DFT results

silicon-I, pair made of a B substitutional and a Se substitutional, ground-state structure at each charge state q by DD-r2SCAN -> trace of the relaxation volume tensor for q = +1, E<sub>F</sub> at the VBM -10.2 Å3, relaxation volume at charge +1, Fermi level at the bottom of the conduction band -13.0 Å3, strain derivative of the defect formation energy, dE_f/dε, for biaxial tension in the (001) plane, q = +1, E<sub>F</sub> at the VBM 80 meV/%, minimum ∂E<sub>form</sub>/∂ε over orientations, uniaxial tension along [110] with lateral relaxation, charge state +1, Fermi level at E<sub>v</sub> 23 meV/%, maximum strain derivative of the defect formation energy over orientations, uniaxial tension along [110], charge state +1, Fermi level at the VBM 52 meV/%